Ti2Co3Ni2Al3 in P4mm, at 4 GPa | r²SCAN (remark: doubtful: the cells may be in different spin or electronic states, so their differences needn't come from the stated change) | magnetic moment 0.17 μ_B/atom
La2MnO4 in Fmmm | r²SCAN | computed band gap 0.00 eV